With r²SCAN+D3(BJ), we obtain for a neutral aluminum-on-indium antisite defect (AlIn) in trigonal AlInN2 (P3m1) (calculated in a cell of 36 atoms) a theoretical largest gap near EF of 1.558 eV and a theoretical HOMO-LUMO energy gap ΔEHL of 1.558 eV. In experiments on Al0.5In0.5N (alloy, wurtzite, P63mc), the optical gap is 2.56 eV (film, sputtered on sapphire, degenerate n-type 10^20-10^21 cm-3, Burstein-Moss shifted).